Crystal & Space group & Theory & Lowest optical phonon at the zone centre (negative if imaginary) [cm⁻¹] \\
\hline
Au$_{3}$AgLi$_{4}$S$_{4}$ & #12 & hybrid DFT (HSE06) & 28.44 \\